## orthorhombic IrPSe in Pca2$_1$, no. 29, wavelength: 430, thickness: 400, diameter: 20, bias: 0.8, gap: HSE06, bands: semilocal
AMSET (on r²SCAN's bands) results
electron drift mobility in the photodiode: 293.1 cm²/(V s)
hole drift mobility in the photodiode: 213.2 cm²/(V s)

## orthorhombic InScTe$_3$ in Cmc2$_1$, no. 36
AMSET (on HSE06's bands) results
electron drift mobility in the photodiode: 57.4 cm²/(V s)
hole drift mobility in the photodiode: 118.0 cm²/(V s)

## tetragonal InBa$_2$HO$_3$ in P4/nmm, no. 129, wavelength: 266, thickness: 1200, diameter: 40, bias: 3, gap: HSE06, bands: semilocal
AMSET (on r²SCAN's bands) results
electron drift mobility in the photodiode: 19.0 cm²/(V s)
hole drift mobility in the photodiode: 16.0 cm²/(V s)

## trigonal MgBiSeI$_3$ in P3m1, no. 156, wavelength: 530, thickness: 500, diameter: 5, bias: 0, gap: HSE06, bands: semilocal
AMSET (on r²SCAN's bands) results
electron drift mobility in the photodiode: 8.0 cm²/(V s)
hole drift mobility in the photodiode: 3.5 cm²/(V s)

## CaAs2O6 in P63/mcm, wavelength: 193, thickness: 2000, diameter: 80, bias: 5, gap: HSE06, bands: semilocal
AMSET (on r²SCAN's bands) results
electron drift mobility in the photodiode: 63.8 cm²/(V s)
hole drift mobility in the photodiode: 4.6 cm²/(V s)

## MgInGaTe2Se2 in R3m
AMSET (on r²SCAN's bands) results
electron drift mobility in the photodiode: 135.9 cm²/(V s)
hole drift mobility in the photodiode: 70.6 cm²/(V s)

## orthorhombic BaGe$_2$PN$_5$ in P2$_1$2$_1$2$_1$, no. 19
AMSET (on r²SCAN's bands) results
electron drift mobility in the photodiode: 23.2 cm²/(V s)
hole drift mobility in the photodiode: 5.5 cm²/(V s)

## SiS2 in I41/a, wavelength: 248, thickness: 2000, diameter: 50, bias: 3, gap: HSE06, bands: semilocal
AMSET (on r²SCAN's bands) results
electron drift mobility in the photodiode: 39.7 cm²/(V s)
hole drift mobility in the photodiode: 31.4 cm²/(V s)

## ZnIn2S4 in R3m
AMSET (on HSE06's bands) results
electron drift mobility in the photodiode: 194.8 cm²/(V s)
hole drift mobility in the photodiode: 16.2 cm²/(V s)

## MoO3 in P2/c, wavelength: 355, thickness: 2000, diameter: 50, bias: 3, gap: HSE06, bands: semilocal
AMSET (on r²SCAN's bands) results
electron drift mobility in the photodiode: 25.7 cm²/(V s)
hole drift mobility in the photodiode: 2.9 cm²/(V s)

## rhombohedral GeSe, wavelength: 670, thickness: 2500, diameter: 30, bias: 5, gap: HSE06, bands: semilocal
AMSET (on r²SCAN's bands) results
electron drift mobility in the photodiode: 218.0 cm²/(V s)
hole drift mobility in the photodiode: 153.7 cm²/(V s)

## orthorhombic Zn$_2$HgTe$_3$ in Imm2, no. 44, wavelength: 670, thickness: 2500, diameter: 30, bias: 5, gap: HSE06, bands: semilocal, shift: 0.54
AMSET (on r²SCAN's bands) results
remark: with an input set by hand
electron drift mobility in the photodiode: 1000.3 cm²/(V s)
hole drift mobility in the photodiode: 55.9 cm²/(V s)

## chalcopyrite AlCuS$_2$, wavelength: 355, thickness: 2000, diameter: 80, bias: 5, gap: HSE06, bands: semilocal
AMSET (on r²SCAN's bands) results
electron drift mobility in the photodiode: 259.9 cm²/(V s)
hole drift mobility in the photodiode: 32.7 cm²/(V s)

## cubic Sn$_2$La$_2$O$_7$ in Fd$\bar{3}$m, no. 227, wavelength: 213, thickness: 1200, diameter: 40, bias: 3, gap: HSE06, bands: semilocal
AMSET (on r²SCAN's bands) results
electron drift mobility in the photodiode: 83.6 cm²/(V s)
hole drift mobility in the photodiode: 7.5 cm²/(V s)

## orthorhombic Tl$_2$TaRb$_5$As$_4$ in Pnma, no. 62
AMSET (on r²SCAN's bands) results
electron drift mobility in the photodiode: 1.1 cm²/(V s)
hole drift mobility in the photodiode: 1.1 cm²/(V s)

## YN in F-43m, wavelength: 266, thickness: 1000, diameter: 30, bias: 2, gap: HSE06, bands: hse06
AMSET (on HSE06's bands) results
electron drift mobility in the photodiode: 485.4 cm²/(V s)
hole drift mobility in the photodiode: 44.6 cm²/(V s)

## orthorhombic SnCdYSbO$_7$ in Imma, no. 74, wavelength: 248, thickness: 2000, diameter: 50, bias: 3, gap: G0W0, bands: semilocal
AMSET (on r²SCAN's bands) results
electron drift mobility in the photodiode: 86.1 cm²/(V s)
hole drift mobility in the photodiode: 2.7 cm²/(V s)

## rhombohedral AgLiCl$_2$ in R$\bar{3}$m, no. 166, wavelength: 193, thickness: 2000, diameter: 80, bias: 5, gap: HSE06, bands: semilocal
AMSET (on r²SCAN's bands) results
electron drift mobility in the photodiode: 22.9 cm²/(V s)
hole drift mobility in the photodiode: 3.3 cm²/(V s)

## spinel Al$_2$CdO$_4$, wavelength: 213, thickness: 1000, diameter: 30, bias: 2, gap: HSE06, bands: semilocal, hole mobility: 2
AMSET (on r²SCAN's bands) results
remark: with an input set by hand
electron drift mobility in the photodiode: 242.2 cm²/(V s)

## Li3AuCdAlAs3 in C2221, wavelength: 780, thickness: 2500, diameter: 30, bias: 5, gap: HSE06, bands: semilocal
AMSET (on r²SCAN's bands) results
electron drift mobility in the photodiode: 1128.5 cm²/(V s)
hole drift mobility in the photodiode: 87.5 cm²/(V s)

## rhombohedral TlNaCl$_2$ in R$\bar{3}$m, no. 166, wavelength: 193, thickness: 2000, diameter: 80, bias: 5, gap: HSE06, bands: semilocal
AMSET (on r²SCAN's bands) results
electron drift mobility in the photodiode: 6.8 cm²/(V s)
hole drift mobility in the photodiode: 3.6 cm²/(V s)

## orthorhombic Sn$_7$PbO$_{16}$ in Fmmm, no. 69, wavelength: 355, thickness: 2000, diameter: 50, bias: 3, gap: HSE06, bands: semilocal, shift: 0.2
AMSET (on r²SCAN's bands) results
remark: with an input set by hand
electron drift mobility in the photodiode: 292.9 cm²/(V s)
hole drift mobility in the photodiode: 14.1 cm²/(V s)

## orthorhombic Sn$_2$PbO$_5$ in Pbam, no. 55, wavelength: 355, thickness: 2000, diameter: 80, bias: 5, gap: HSE06, bands: semilocal
AMSET (on r²SCAN's bands) results
electron drift mobility in the photodiode: 22.2 cm²/(V s)
hole drift mobility in the photodiode: 7.9 cm²/(V s)

## hexagonal NbRbS$_2$ in P6$_3$/mmc, no. 194, wavelength: 850, thickness: 1500, diameter: 20, bias: 2, gap: HSE06, bands: hse06
AMSET (on HSE06's bands) results
electron drift mobility in the photodiode: 85.8 cm²/(V s)
hole drift mobility in the photodiode: 135.9 cm²/(V s)